Calculated properties

Formula, Space group, Functional, Energy at which optical absorption first reaches 10 per micrometre [eV], Reflectance at 589 nm [%], n(589 nm), Optical constant k at λ = 589 nm, n(193 nm), Optical constant k at λ = 193 nm
KRbHgTe, F-43m, HSE06, 2.769, 21.25, 2.710, 0.000, 1.845, 1.105